DFT results

Task: estimate the r²SCAN+rVV10 result for the I41/amd Sn(100)/Pm-3m ScPt(110) interface.
Answer: ideal work of separation (W_sep) 1.81 J/m2, smallest cross-interface atomic separation 2.69 Å and ΔΦ (Sn relative to ScPt) 0.467 eV

Task: estimate the r²SCAN+rVV10 result for P63/mmc InSe(0001) on R-3m RbDyS2(0001).
Answer: ideal work of separation (W_sep) 0.241 J/m2, smallest cross-interface atomic separation 3.70 Å and interface dipole barrier 2.30 eV

Task: estimate the r²SCAN+rVV10 result for the P21/c Ca3WO6(10-1)/F-43m InP(110) interface.
Answer: ideal work of separation (W_sep) 1.27 J/m2, smallest cross-interface atomic separation 2.10 Å and interface dipole barrier -1.09 eV

Task: estimate the r²SCAN+rVV10 result for the Fm-3m Al(100)/Im-3m Na(100) interface.
Answer: ideal work of separation (W_sep) 0.964 J/m2, smallest cross-interface atomic separation 3.02 Å and ΔΦ (Al relative to Na) 1.69 eV

Task: estimate the r²SCAN+rVV10 result for the Pnma GeSe(001)/Cc Cu2GeSe3(010) interface.
Answer: ideal work of separation (W_sep) 0.451 J/m2, smallest cross-interface atomic separation 2.40 Å and interface dipole barrier 0.0285 eV

Q: What does r²SCAN+rVV10 give for the P63/mmc Lu(0001)/Fd-3m Si(111) interface, lattice match 2 (remark: this method failed a lab check: work of separation)?
A: The ideal work of separation (W_sep) is 3.36 J/m2.

Task: estimate the r²SCAN+rVV10 result for P63/mmc Hf(0001) on F-43m InP(111)B (remark: this method failed a lab check: work of separation).
Answer: ideal work of separation (W_sep) 3.44 J/m2

Task: estimate the r²SCAN+rVV10 result for the Ama2 Sr2GeSe4(100)/C2/m As2Te3(001) interface, lattice match 2.
Answer: ideal work of separation (W_sep) 0.438 J/m2, smallest cross-interface atomic separation 2.59 Å and interface dipole barrier -1.06 eV

Q: What does r²SCAN+rVV10 give for the Fm-3m CaF2(111)/R-3m KNdTe2(0001) interface?
A: The ideal work of separation (W_sep) is 0.171 J/m2, the smallest cross-interface atomic separation is 2.68 Å and the interface dipole barrier is 0.0599 eV.

Task: estimate the r²SCAN+rVV10 result for the F-43m CdTe(110)/P4/nmm BiOBr(001) interface.
Answer: ideal work of separation (W_sep) 0.181 J/m2, smallest cross-interface atomic separation 3.71 Å and interface dipole barrier -0.104 eV

Q: What does r²SCAN+rVV10 give for the I41/amd Sn(100)/C2/m Sr2Ru3O10(100) interface?
A: The ideal work of separation (W_sep) is 1.73 J/m2, the smallest cross-interface atomic separation is 2.06 Å and the ΔΦ (Sn relative to Sr2Ru3O10) is -0.0259 eV.

Task: estimate the r²SCAN+rVV10 result for I4/mmm In(110) on R-3m KErTe2(11-20), fit 4 (remark: this method failed a lab check: work of separation).
Answer: ideal work of separation (W_sep) 0.547 J/m2

Q: What does r²SCAN+rVV10 give for C2/c ZnSiO3(100) on R-3m Ge4As2Te7(0001)?
A: The ideal work of separation (W_sep) is 0.518 J/m2, the smallest cross-interface atomic separation is 2.63 Å and the interface dipole barrier is 0.934 eV.

Q: What does r²SCAN+rVV10 give for Pm-3m FeNi3(111) on P63/mmc LaSeF(0001) (remark: this method failed a lab check: work of separation)?
A: The ideal work of separation (W_sep) is 1.38 J/m2.

Q: What does r²SCAN+rVV10 give for Pca21 ZrO2(100) on I41/a CaMoO4(001)?
A: The ideal work of separation (W_sep) is 2.14 J/m2, the smallest cross-interface atomic separation is 2.29 Å and the interface dipole barrier is 0.685 eV.

Task: estimate the r²SCAN+rVV10 result for the Pm-3m PrCd(111)/Pn-3m SiC2N4(111) interface (remark: this method failed a lab check: work of separation).
Answer: ideal work of separation (W_sep) 1.50 J/m2

Task: estimate the r²SCAN+rVV10 result for the P63/mmc MoS2(0001)/F-43m InP(111)B interface.
Answer: ideal work of separation (W_sep) 0.351 J/m2, smallest cross-interface atomic separation 2.62 Å and interface dipole barrier -0.274 eV

Q: What does r²SCAN+rVV10 give for Pm-3m Ni3Ge(100) on Pm-3n W(100)?
A: The ideal work of separation (W_sep) is 6.46 J/m2, the smallest cross-interface atomic separation is 2.40 Å and the ΔΦ (Ni3Ge relative to W) is -0.0996 eV.

Task: estimate the r²SCAN+rVV10 result for the P63/mmc Mg(0001)/Cmcm TaB(010) interface.
Answer: ideal work of separation (W_sep) 3.13 J/m2, smallest cross-interface atomic separation 2.76 Å and ΔΦ (Mg relative to TaB) -0.490 eV

Task: estimate the r²SCAN+rVV10 result for the Fm-3m Rh(111)/Pm-3m TmAu(110) interface.
Answer: ideal work of separation (W_sep) 3.98 J/m2, smallest cross-interface atomic separation 2.47 Å and ΔΦ (Rh relative to TmAu) 1.60 eV

Task: estimate the r²SCAN+rVV10 result for K(110) on TiN(110).
Answer: separation work 1.02 J/m2, effective work of adhesion min(W_sep, 2γ_metal) 0.265 J/m2, θ_c 0 deg and interfacial distance 2.45 Å

Q: What does r²SCAN+rVV10 give for the R-3m PdCoO2(0001)/I4/mmm In(110) interface, lattice match 2?
A: The ideal work of separation (W_sep) is 3.66 J/m2, the smallest cross-interface atomic separation is 2.55 Å and the ΔΦ (PdCoO2 relative to In) is 0.492 eV.

Task: estimate the r²SCAN+rVV10 result for P63mc GaN(11-20) on Cm InGa3N4(010) [wurtzite (11-20)].
Answer: ideal work of separation (W_sep) 3.92 J/m2, smallest cross-interface atomic separation 1.93 Å and interface dipole barrier 0.214 eV

Task: estimate the r²SCAN+rVV10 result for TiN(001) on tetragonal zirconia-type ZrO2(101) (remark: this method failed a lab check: a work of adhesion's change between two substrates).
Answer: separation work 1.49 J/m2, effective work of adhesion min(W_sep, 2γ_metal) 1.49 J/m2 and θ_c 99.3 deg